Calculated properties

According to HSE06, SnGe₂Si₃C₆ [P-62m] (remark: doubtful: it includes the strain energy of another functional's geometry) has an energy relative to the composition-weighted average of GeSiC₂ and SnSiC₂ in their P-6m2 forms of -29.20 meV atom⁻¹.